Simulation summary

PBE predicts that a (112̄0) slab of AgAl₃ (space group P6̄m2) (film 13.0 angstroms in thickness) has a calculated energy band gap of 0.00 eV.

PBE+U predicts that the (010) surface of ScCu3In2O6 (space group C2/m) (14.8 Å film) has a calculated energy band gap of 0.85 eV.

r2SCAN+rVV10 gives a two-dimensional crystal of HfS₄V (space group P2/m) (N = 2 layers) a calculated energy band gap of 0.00 eV.

vdW-DF2 predicts that a (001)-cut slab of Cd (~11 Å thick, outermost Cd replaced by Ag) has a calculated energy band gap of 0.00 eV.